Compound	Case	Functional	Remark	r(C–H) within the adsorbate [Å]	r(C–Si) within the adsorbate [Å]	r(Si–H) within the adsorbate [Å]
SiH3CH3 adsorbed on Ni/Si-terminated NiSi(111) precovered with 1.3 iPr-amd per nm²	1.54 nm² cell, iPr-amd: N,N'-diisopropylacetamidinate	rev-vdW-DF2	an adsorbed state may be short-lived	1.10	1.88	1.50